| crystal | space group | method | enthalpy of formation [eV/atom] |
|---|---|---|---|
| Ca₃Ga₂P₄ | C2/c | MACE-MPA-0+D3(BJ) (machine-learned potential) | -0.93 |
| W₂MoSiC₄ | P3m1 | r2SCAN+SOC | 0.34 |